Calculated properties

Compound & Symmetry & System & Theory & Result \\
\hline
ordered CdSe$_{0.5}$Te$_{0.5}$ & P3m1 & substitutional S impurity at the Te site (STe), on 1 of 9 sublattice sites & HISS & calculated widest gap near the Fermi level 1.514 eV; calculated gap between filled and empty levels 1.514 eV \\
keatite (SiO$_2$) & P4$_3$2$_1$2 & substitutional F impurity at the O site (FO) (site 1 of 3), on 1 of 24 sublattice sites & r2SCAN+rVV10 & net spin moment of the cell 1 μB \\